Computed values

1. CuCl(110), top Cu atom (originally bonded to 3 Cl) carrying 1 PEt3, 1.60 nm² cell: r²SCAN+rVV10 (remark: the whole slab distorted, so it may not be the real surface) Bader charge of the Cu atom 0.48 e, total Bader charge of the ligands 0.27 e, outward displacement of the Cu atom 0.83 Å, length of the Cu atom's shortest bond to the surface 2.33 Å, number of the Cu atom's remaining bonds to the surface 3
2. ordered AlSb0.125As0.875 (F-43m, No. 216), copper interstitial, alloy with an ordered atomic arrangement: r2SCAN Bader charge of the Cu atom (defect charge +1) 0.20 e